Calculated properties

Calculations on the ordered SrSe0.8Te0.2 (100) surface (No. 87) (d_slab = 9.9 Å) with HSE06 yield an electron affinity of 1.94 eV.
With rVV10, we obtain for a sheet of PtSSe (C2/m) (3 layers) an electron affinity of 4.99 eV.
Calculations on the SrV3O8 (100) surface (No. 12) (d_slab = 12.9 Å) with r2SCAN+rVV10 yield an electron affinity of 4.98 eV.
Calculations on the CsIF (110) surface (No. 139) (d_slab = 9.3 Å) with HSE12 yield an electron affinity of 2.48 eV.
With revTPSS, we obtain for a 2D sheet of PoHgSe2 (No. 12) (N = 3 layers) an electron affinity of 4.27 eV.
Calculations on the LuAgTe2 (11-20) surface (No. 164) (d_slab = 10.6 Å) with r2SCAN+SOC yield an electron affinity of 4.05 eV.
Calculations on the BeTl2GeTe4 (001) surface (No. 121) (d_slab = 6.5 Å) with HSE06 yield an electron affinity of 4.20 eV.
Calculations on the ZnAlAsSe (11-20) surface (No. 160) (d_slab = 6.0 Å) with r2SCAN yield an electron affinity of 4.39 eV.